Simulation summary

When Sr(N3)2 (Fddd) (at 300 K) is calculated with r²SCAN, the lattice thermal conductivity is 2.5 W/(m K), the isotopically pure lattice thermal conductivity is 2.5 W/(m K), the lattice thermal conductivity in 100 nm grains is 2.1 W/(m K), the lattice thermal diffusivity is 1.3 mm²/s and the heat capacity weighted anharmonic linewidth percent of frequency is 2.7. When Y2CoS2O14Te2 (P-1, triclinic) (at a temperature of 300 K) is calculated with r2SCAN+U, the lattice thermal conductivity (a) is 2.5 W/(m K), the lattice thermal conductivity (b) is 1.9 W/(m K) and the lattice thermal conductivity (c) is 1.4 W/(m K). We ran r²SCAN on KBe2B3O7 (C2/c) (at 300 K) and found that its lattice thermal conductivity is 4.7 W/(m K), its isotopically pure lattice thermal conductivity is 4.8 W/(m K), its lattice thermal conductivity in 100 nm grains is 3.7 W/(m K), its lattice thermal diffusivity is 2.2 mm²/s and its heat capacity weighted anharmonic linewidth percent of frequency is 1.6. When GeOSe (P21/c, monoclinic) (at a temperature of 300 K) is calculated with r2SCAN+rVV10, the lattice thermal conductivity (a) is 0.75 W/(m K), the lattice thermal conductivity (b) is 2.6 W/(m K) and the lattice thermal conductivity (c) is 3.7 W/(m K). When KVH2P2O6 (Cmc21, orthorhombic) (at a temperature of 300 K) is calculated with r2SCAN+U, the lattice thermal conductivity (a) is 2.4 W/(m K) and the lattice thermal conductivity (c) is 0.65 W/(m K). We ran r²SCAN on Rb2LiVO4 (Cmc21) (at 300 K) and found that its lattice thermal conductivity is 0.97 W/(m K), its isotopically pure lattice thermal conductivity is 0.98 W/(m K), its lattice thermal conductivity in 100 nm grains is 0.91 W/(m K), its lattice thermal diffusivity is 0.50 mm²/s and its heat capacity weighted anharmonic linewidth percent of frequency is 4.8. We ran r2SCAN+U on quadruple perovskite Mn4Cu3CaO12 (Im-3, cubic) (at a temperature of 300 K) and found that its lattice thermal conductivity is 17 W/(m K), its lattice thermal conductivity in 100 nm grains is 9.3 W/(m K), its lattice thermal diffusivity is 5.1 mm²/s and its tunnelling percent of conductivity is 4. When O-form phosphorus pentoxide (at a temperature of 300 K) is calculated with r²SCAN, the lattice thermal conductivity (a) is 6.7 W/(m K), the lattice thermal conductivity (b) is 4.8 W/(m K) and the lattice thermal conductivity (c) is 3.1 W/(m K). When Mg4P6N12Se (I-43m, cubic) (at a temperature of 600 K) is calculated with r²SCAN, the lattice thermal conductivity is 14 W/(m K), the lattice thermal conductivity in 100 nm grains is 6.6 W/(m K) and the lattice thermal diffusivity is 4.9 mm²/s. We ran r²SCAN on copper hydroxyphosphate (P21/c, monoclinic) (at a temperature of 300 K) and found that its lattice thermal conductivity (a) is 1.3 W/(m K) and its lattice thermal conductivity (b) is 0.95 W/(m K). We ran r²SCAN on CuNaC2 (P4/mmm, tetragonal) (at a temperature of 300 K) and found that its lattice thermal conductivity is 17 W/(m K), its isotopically pure lattice thermal conductivity is 17 W/(m K), its lattice thermal conductivity in 100 nm grains is 13 W/(m K), its lattice thermal diffusivity is 8.8 mm²/s and its heat capacity weighted anharmonic linewidth percent of frequency is 2.7. We ran r²SCAN on K2Mg(H2P2O7)2·2H2O (P-1, triclinic) (at a temperature of 300 K) and found that its lattice thermal conductivity (a) is 1.5 W/(m K), its lattice thermal conductivity (b) is 1.3 W/(m K) and its lattice thermal conductivity (c) is 1.5 W/(m K). We ran r²SCAN on Ca4DyO10B3 (Cm, monoclinic) (at a temperature of 300 K) and found that its lattice thermal conductivity is 1.7 W/(m K), its isotopically pure lattice thermal conductivity is 1.8 W/(m K), its lattice thermal conductivity in 100 nm grains is 1.6 W/(m K), its lattice thermal diffusivity is 0.75 mm²/s and its heat capacity weighted anharmonic linewidth percent of frequency is 4.5. When K2B12H12 (Fm-3) (at 300 K) is calculated with r²SCAN, the lattice thermal conductivity is 0.72 W/(m K), the isotopically pure lattice thermal conductivity is 0.75 W/(m K), the lattice thermal conductivity in 100 nm grains is 0.67 W/(m K) and the lattice thermal diffusivity is 0.52 mm²/s. We ran r²SCAN on LiLaC2N4 (P21/m, monoclinic) (at a temperature of 300 K) and found that its lattice thermal conductivity (a) is 5.0 W/(m K), its lattice thermal conductivity (b) is 5.7 W/(m K) and its lattice thermal conductivity (c) is 4.3 W/(m K). When Gd2W4O15 (P21/c) (at 300 K) is calculated with r²SCAN, the lattice thermal conductivity (a) is 1.4 W/(m K), the lattice thermal conductivity (b) is 1.4 W/(m K) and the lattice thermal conductivity (c) is 1.1 W/(m K). When CuB2S4O16 (P-1, triclinic) (at a temperature of 300 K) is calculated with r²SCAN, the lattice thermal conductivity (a) is 1.2 W/(m K), the lattice thermal conductivity (b) is 2.9 W/(m K) and the lattice thermal conductivity (c) is 2.1 W/(m K). When mikasaite (ferric sulfate) (at a temperature of 300 K) is calculated with r2SCAN+U, the lattice thermal conductivity (a) is 1.8 W/(m K), the lattice thermal conductivity (b) is 1.8 W/(m K) and the lattice thermal conductivity (c) is 1.8 W/(m K). When magnesium cyanamide (I-42d, tetragonal) (at a temperature of 300 K) is calculated with r²SCAN, the lattice thermal conductivity (a) is 4.5 W/(m K), the lattice thermal conductivity (b) is 4.5 W/(m K) and the lattice thermal conductivity (c) is 8.4 W/(m K). We ran r2SCAN+U on MnPO4·H2O (C2/c) (at 300 K) and found that its lattice thermal conductivity (a) is 9.4 W/(m K), its lattice thermal conductivity (b) is 9.6 W/(m K) and its lattice thermal conductivity (c) is 6.6 W/(m K). When lanthanum pentaphosphate (P21/c, monoclinic) (at a temperature of 300 K) is calculated with r²SCAN, the lattice thermal conductivity is 1.3 W/(m K), the isotopically pure lattice thermal conductivity is 1.3 W/(m K), the lattice thermal conductivity in 100 nm grains is 1.2 W/(m K), the lattice thermal diffusivity is 0.66 mm²/s and the heat capacity weighted anharmonic linewidth percent of frequency is 2.3. We ran r2SCAN+U on iron(II) dithionate (P-1, triclinic) (at a temperature of 300 K) and found that its lattice thermal conductivity is 2.6 W/(m K), its isotopically pure lattice thermal conductivity is 2.6 W/(m K), its lattice thermal conductivity in 100 nm grains is 2.0 W/(m K), its lattice thermal diffusivity is 1.3 mm²/s and its heat capacity weighted anharmonic linewidth percent of frequency is 2.8. We ran r²SCAN on Li2Na2B2O5 (Cmcm, orthorhombic) (at a temperature of 300 K) and found that its lattice thermal conductivity (a) is 4.9 W/(m K). When AgCO3 (C2/c) (at 300 K) is calculated with r²SCAN, the lattice thermal conductivity (b) is 5.1 W/(m K) and the lattice thermal conductivity (c) is 1.6 W/(m K). We ran r2SCAN+U on BaFeSi4O10 (P21212) (at 300 K) and found that its lattice thermal conductivity is 1.6 W/(m K), its isotopically pure lattice thermal conductivity is 1.6 W/(m K), its lattice thermal conductivity in 100 nm grains is 1.5 W/(m K), its lattice thermal diffusivity is 0.83 mm²/s and its heat capacity weighted anharmonic linewidth percent of frequency is 3.5. We ran r²SCAN on CaBa2B6O12 (R-3c, rhombohedral) (at a temperature of 300 K) and found that its lattice thermal conductivity is 2.5 W/(m K), its isotopically pure lattice thermal conductivity is 2.5 W/(m K), its lattice thermal conductivity in 100 nm grains is 1.9 W/(m K), its lattice thermal diffusivity is 1.2 mm²/s and its heat capacity weighted anharmonic linewidth percent of frequency is 2.5. We ran r2SCAN+U on Ca3Ge3Mo2O12 (Ia-3d, cubic) (at a temperature of 600 K) and found that its lattice thermal conductivity is 3.2 W/(m K), its isotopically pure lattice thermal conductivity is 3.2 W/(m K), its lattice thermal conductivity in 100 nm grains is 2.7 W/(m K), its lattice thermal diffusivity is 1.0 mm²/s, its isochoric heat capacity is 3.09 MJ/(m³ K) and its heat capacity weighted anharmonic linewidth percent of frequency is 2.9. We ran r²SCAN on ordered In1.5Ga0.5O3 (Ia-3, cubic) (at a temperature of 300 K) and found that its lattice thermal conductivity is 8.1 W/(m K), its isotopically pure lattice thermal conductivity is 8.1 W/(m K), its lattice thermal conductivity in 100 nm grains is 4.7 W/(m K), its lattice thermal diffusivity is 3.0 mm²/s, its isochoric heat capacity is 2.66 MJ/(m³ K) and its heat capacity weighted anharmonic linewidth percent of frequency is 2.3. We ran r²SCAN on Be2BO3F (R-3c, rhombohedral) (at a temperature of 600 K) and found that its lattice thermal conductivity is 7.0 W/(m K), its isotopically pure lattice thermal conductivity is 7.1 W/(m K), its lattice thermal conductivity in 100 nm grains is 6.7 W/(m K), its lattice thermal diffusivity is 2.1 mm²/s and its heat capacity weighted anharmonic linewidth percent of frequency is 3.0. When KNiAl2(PO4)3·2H2O (C2/c) (at 300 K) is calculated with r2SCAN+U, the lattice thermal conductivity (a) is 1.8 W/(m K) and the lattice thermal conductivity (b) is 1.6 W/(m K). When Ta3WP6O24 (R3, rhombohedral) (at a temperature of 300 K) is calculated with r2SCAN+U, the lattice thermal conductivity (a) is 1.8 W/(m K), the lattice thermal conductivity (b) is 1.8 W/(m K) and the lattice thermal conductivity (c) is 1.5 W/(m K). We ran r²SCAN on YSeO4F (C2/m, monoclinic) (at a temperature of 300 K) and found that its lattice thermal conductivity is 3.0 W/(m K), its isotopically pure lattice thermal conductivity is 3.0 W/(m K), its lattice thermal conductivity in 100 nm grains is 2.5 W/(m K), its lattice thermal diffusivity is 1.4 mm²/s and its heat capacity weighted anharmonic linewidth percent of frequency is 2.7.